Simulation summary

When a Si dangling bond (backed by three Si, a centre of the Pb family) with P in place of the Si near the interface of Si(110)/SiO$_2$ interface (d$_{int}$ = 0.8 Å (in Si, from interface #2)) is calculated with HSE06 (remark: one site in one model), the total spin magnetisation in charge state 0 is 0.00 μB, the P–Si bond length, the shortest bond of the P atom, in charge state 0 is 2.275 Å and the intrinsic atomic orbital (IAO) partial charge of P in charge state 0 is -0.29 e. When an extra oxygen atom in an interstitial position near the SiO$_2$/SiC(1-100) boundary (4H polytype) (site in a-SiO$_2$ at 0.1 Å from interface no. 2, coordinated by 3 Si in the +2 state and by 2 Si in the -2 state) is calculated with HSE06 (remark: one site in one model; its rebonding leaves an atom further out short of a bond), the total spin magnetisation in charge state -1 is 1 μB, the O–Si bond length, the shortest bond of the O atom, in charge state -1 is 1.583 Å, the intrinsic atomic orbital (IAO) partial charge of O in charge state -1 is -0.94 e and the largest local magnetic moment by Hirshfeld analysis, on C, charge state -1 is 0.55 μB. When an As dangling bond (backed by two Ga and one As) with added NH2 near the interface of Al2O3 on As-terminated GaAs(001) (site in GaAs, distance to interface 2 = 1.2 Å, lower (001) face with As termination, next to Al$_2$O$_3$) is calculated with HSE06 (remark: one site in one model; the passivant also bonds to other atoms), the total spin magnetisation in charge state -1 is 1 μB and the largest local magnetic moment by Hirshfeld analysis, on As, charge state -1 is 0.32 μB. When a Ga vacancy near the interface of pseudomorphic Al0.5Ga0.5N on GaN(0001) (6.2 Å into the GaN from interface 1, the Ga face, (0001), of GaN against Al0.5Ga0.5N, at a site bonded to 4 N) is calculated with HSE06 (remark: one site in one model), the total spin magnetisation in charge state -2 is 1 μB, the d$_{min}$(N–N) across the vacancy, q = -2 is 3.47 Å and the largest local magnetic moment by Hirshfeld analysis, on N, charge state -2 is 0.74 μB. When N on O's site near the interface of amorphous SiO2 on amorphous InGaZnO4 (0.8 Å into the amorphous InGaZnO4 from interface 1, at a site bonded to 1 Ga + 1 In + 1 Si) is calculated with HSE06 (remark: one site in one model), the total spin magnetisation in charge state 0 is 1 μB, the N–Si bond length, the shortest bond of the N atom, in charge state 0 is 1.781 Å, the intrinsic atomic orbital (IAO) partial charge of N in charge state 0 is -0.68 e and the largest local magnetic moment by Hirshfeld analysis, on N, charge state 0 is 0.79 μB. We ran HSE06 on a Si dangling bond (backed by three Si, a centre of the Pb family) with added SH near the interface of SiO$_2$ on Si$_{0.75}$Ge$_{0.25}$(110) with the in-plane lattice parameter of the Si$_{0.75}$Ge$_{0.25}$ fixed to that of Si (distance from interface 2 into the Si$_{0.75}$Ge$_{0.25}$: 0.8 Å) (remark: one site in one model) and found that its total spin magnetisation in charge state 0 is 0.00 μB. We ran HSE06 on O interstitial near the o-HfO$_2$(100)/a-SiO$_2$ interface (0.1 Å into the orthorhombic HfO2 from interface 1, bonded to 1 Hf + 1 O at charge +1, bonded to 1 Hf + 1 Si at charge -2) (remark: one site in one model) and found that its total spin magnetisation in charge state 0 is 0.00 μB, its d$_{min}$ of the O atom (bond to O, q = 0) is 1.420 Å and its intrinsic atomic orbital (IAO) partial charge of O in charge state 0 is -0.38 e. When V_Ga near the interface of Al$_2$SiO$_5$ with the (0001) face of GaN (interface 2: N-polar GaN(000-1) against Al$_2$SiO$_5$, site 4.1 Å into GaN with 4 N neighbours) is calculated with HSE06 (remark: one site in one model; the defect moves or rebonds away from this site), the total spin magnetisation in charge state +3 is 0.00 μB and the d$_{min}$(N–N) across the vacancy, q = +3 is 1.52 Å. When an O vacancy with added 2 H near the interface of orthorhombic Hf0.5Zr0.5O2(100) on amorphous SiO2 (5.9 Å into the orthorhombic Hf0.5Zr0.5O2 from interface 1) is calculated with HSE06 (remark: one site in one model), the total spin magnetisation in charge state -1 is 1 μB and the largest local magnetic moment by Hirshfeld analysis, on Zr, charge state -1 is 0.49 μB. We ran HSE06-D3(BJ) on r²SCAN+rVV10 geometries on one B atom on free-standing monolayer h-BN with a four-atom hole (one B and its three neighbours) (permeation TS) (remark: bonds of the sheet break open; changing places with one of the sheet's atoms may be far easier) and found that its total magnetization is 1 μB and its calculated Γ-point energy gap E$_g$ in a supercell with 68 sheet atoms is 2.24 eV. When V_Si near the Si$_3$N$_4$/Si(111) interface (7.0 Å into the Si from interface 1, Si coordination 4) is calculated with HSE06 (remark: one site in one model), the total spin magnetisation in charge state +1 is 1 μB, the d$_{min}$(Si–Si) across the vacancy, q = +1 is 3.09 Å and the largest local magnetic moment by Hirshfeld analysis, on Si, charge state +1 is 0.38 μB. When Al on Ge's site in free-standing monolayer GeS (puckered) is calculated with HSE06 (remark: such sites, shapes and spins missed their lab check), the net spin magnetic moment (q = +1) is 0.0 μB, the nearest-neighbour Al–S distance in charge state +1 is 2.26 Å, the net Bader charge of Al in the +1 charge state is 2.32 e, the net spin magnetic moment (q = 0) is 1 μB, the nearest-neighbour Al–S distance in charge state 0 is 2.22 Å and the net Bader charge of Al in the 0 charge state is 2.32 e.